Computed values

Within DFT (r2SCAN), TiNb3Mo4 (Pmmm) is found to have a real part of the dielectric function at 633 nm of -3.5 and a dielectric loss factor ε″ at 633 nm wavelength of 20. Sr2Ag4ZnAl3 (P-4m2) was studied in DFT (r2SCAN), where its real part of the dielectric function at 633 nm equals -14 and its dielectric loss factor ε″ at 633 nm wavelength equals 14.